Simulation summary

the study of adsorption in BEEF-vdW (on RPBE's structures) gives the (100) surface of NiRh2S4 in Fd-3m a BEEF-vdW ensemble uncertainty in the H adsorption energy of 0.09 eV, a BEEF-vdW ensemble uncertainty in the S adsorption energy of 0.22 eV and a BEEF-vdW ensemble standard deviation of E$_{ads}$(H) − E$_{ads}$(S) of 0.24 eV.
the study of adsorption in BEEF-vdW (on RPBE's structures) gives the (10-1) surface of Li7Pd5 in C2/m a BEEF-vdW ensemble uncertainty in the H adsorption energy of 0.10 eV, a BEEF-vdW ensemble uncertainty in the S adsorption energy of 0.17 eV and a BEEF-vdW ensemble standard deviation of E$_{ads}$(H) − E$_{ads}$(S) of 0.12 eV.
the study of adsorption in BEEF-vdW (on RPBE's structures) predicts that a (20$\bar{1}$) slab of monoclinic Hf$_3$NiSi$_3$ in C2/m (slab: large) has a BEEF-vdW ensemble uncertainty in the H adsorption energy of 0.11 eV.
the study of adsorption in BEEF-vdW (on RPBE's structures) gives a (100) slab of monoclinic MgNiSi$_2$ in P2$_1$/m a BEEF-vdW ensemble uncertainty in the H adsorption energy of 0.07 eV, a BEEF-vdW ensemble standard deviation of the CO adsorption energy of 0.11 eV and a BEEF-vdW error estimate for the adsorption energy of H relative to that of CO of 0.09 eV.
the study of adsorption in BEEF-vdW (on RPBE's structures) gives a (001) slab of B11 TiCu a BEEF-vdW ensemble uncertainty in the H adsorption energy of 0.08 eV, a BEEF-vdW ensemble uncertainty in the S adsorption energy of 0.20 eV and a BEEF-vdW ensemble standard deviation of E$_{ads}$(H) − E$_{ads}$(S) of 0.17 eV.
the study of adsorption in BEEF-vdW (on RPBE's structures) predicts that a (310) slab of tetragonal YZr$_4$N$_4$ in I4/m has a BEEF-vdW ensemble uncertainty in the H adsorption energy of 0.14 eV.
the study of adsorption in BEEF-vdW (on RPBE's structures) gives the (100) surface of NbRh in Pmma (slab: large) a BEEF-vdW ensemble uncertainty in the H adsorption energy of 0.06 eV.
the study of adsorption in BEEF-vdW (on RPBE's structures) gives a (100) slab of orthorhombic Zr$_5$Si$_2$Bi$_2$ in Cmce a BEEF-vdW ensemble uncertainty in the H adsorption energy of 0.12 eV.
the study of adsorption in BEEF-vdW (on RPBE's structures) predicts that a (111) slab of cubic Ni$_3$Al$_7$ in Im$\bar{3}$m has a BEEF-vdW ensemble uncertainty in the H adsorption energy of 0.07 eV, a BEEF-vdW ensemble standard deviation of the CO adsorption energy of 0.12 eV and a BEEF-vdW error estimate for the adsorption energy of H relative to that of CO of 0.11 eV.
the study of adsorption in BEEF-vdW (on RPBE's structures) gives a (122) slab of orthorhombic W$_3$Mn$_3$B$_4$ in Amm2 a BEEF-vdW ensemble uncertainty in the H adsorption energy of 0.06 eV, a BEEF-vdW ensemble uncertainty in the N adsorption energy of 0.17 eV and a BEEF-vdW ensemble standard deviation of E$_{ads}$(H) − E$_{ads}$(N) of 0.16 eV.
the study of adsorption in BEEF-vdW (on RPBE's structures) gives a (100) slab of tetragonal SrAuGa$_6$ in P4/mmm a BEEF-vdW ensemble uncertainty in the H adsorption energy of 0.05 eV, a BEEF-vdW ensemble uncertainty in the O adsorption energy of 0.36 eV and a BEEF-vdW ensemble standard deviation of E$_{ads}$(H) − E$_{ads}$(O) of 0.36 eV.
the study of adsorption in BEEF-vdW (on RPBE's structures) gives a (110) slab of tetragonal Co$_4$Ga$_3$Ge in P4/mmm a BEEF-vdW ensemble uncertainty in the H adsorption energy of 0.07 eV, a BEEF-vdW ensemble standard deviation of the CO adsorption energy of 0.13 eV and a BEEF-vdW error estimate for the adsorption energy of H relative to that of CO of 0.08 eV.
the study of adsorption in BEEF-vdW (on RPBE's structures) predicts that the (010) surface of HfTi3N in Pmn21 has a BEEF-vdW ensemble uncertainty in the H adsorption energy of 0.09 eV.
the study of adsorption in BEEF-vdW (on RPBE's structures) gives a (010) slab of orthorhombic Sr$_3$Ni$_2$In$_3$ in Cmcm (slab: large) a BEEF-vdW ensemble uncertainty in the H adsorption energy of 0.07 eV.
the study of adsorption in BEEF-vdW (on RPBE's structures) gives the (110) surface of Nb3Te in Pm-3n a BEEF-vdW ensemble uncertainty in the H adsorption energy of 0.06 eV, a BEEF-vdW ensemble standard deviation of the OH adsorption energy of 0.20 eV and a BEEF-vdW error estimate for the adsorption energy of H relative to that of OH of 0.14 eV.
the study of adsorption in BEEF-vdW (on RPBE's structures) gives a (112) slab of tetragonal Zr$_2$N in I4$_1$/amd (slab: large) a BEEF-vdW ensemble uncertainty in the H adsorption energy of 0.10 eV.
the study of adsorption in BEEF-vdW (on RPBE's structures) predicts that a (010) slab of orthorhombic ScCu$_2$In$_5$ in Cmcm (slab: large) has a BEEF-vdW ensemble uncertainty in the H adsorption energy of 0.14 eV, a BEEF-vdW ensemble uncertainty in the S adsorption energy of 0.21 eV and a BEEF-vdW ensemble standard deviation of E$_{ads}$(H) − E$_{ads}$(S) of 0.23 eV.
the study of adsorption in BEEF-vdW (on RPBE's structures) predicts that the (110) surface of Co2FeSi in Fm-3m has a BEEF-vdW ensemble uncertainty in the H adsorption energy of 0.07 eV, a BEEF-vdW ensemble uncertainty in the S adsorption energy of 0.16 eV and a BEEF-vdW ensemble standard deviation of E$_{ads}$(H) − E$_{ads}$(S) of 0.14 eV.
the study of adsorption in BEEF-vdW (on RPBE's structures) predicts that a (10$\bar{1}$0) slab of hexagonal Zr$_5$CuSb$_3$ in P6$_3$/mcm has a BEEF-vdW ensemble uncertainty in the H adsorption energy of 0.07 eV.
the study of adsorption in BEEF-vdW (on RPBE's structures) predicts that a (0001) slab of hexagonal ordered Hf$_{0.25}$Ti$_{0.75}$ in P6$_3$/mmc has a BEEF-vdW ensemble uncertainty in the H adsorption energy of 0.06 eV.
the study of adsorption in BEEF-vdW (on RPBE's structures) gives a (10$\bar{1}$0) slab of hexagonal Ti$_2$SiC in P6$_3$/mmc (slab: large) a BEEF-vdW ensemble uncertainty in the H adsorption energy of 0.07 eV.
the study of adsorption in BEEF-vdW (on RPBE's structures) predicts that a (31$\bar{1}$) slab of monoclinic Ta$_2$Cr$_2$C$_3$ in C2/m has a BEEF-vdW ensemble uncertainty in the H adsorption energy of 0.10 eV.
the study of adsorption in BEEF-vdW (on RPBE's structures) gives the (001) surface of Fe2As in P4/nmm a BEEF-vdW ensemble uncertainty in the H adsorption energy of 0.16 eV, a BEEF-vdW ensemble uncertainty in the O adsorption energy of 0.23 eV and a BEEF-vdW ensemble standard deviation of E$_{ads}$(H) − E$_{ads}$(O) of 0.14 eV.
the study of adsorption in BEEF-vdW (on RPBE's structures) predicts that a (110) slab of Heusler Co$_2$TiSn has a BEEF-vdW ensemble uncertainty in the H adsorption energy of 0.06 eV, a BEEF-vdW ensemble standard deviation of the CH$_3$ adsorption energy of 0.13 eV and a BEEF-vdW error estimate for the adsorption energy of H relative to that of CH$_3$ of 0.08 eV.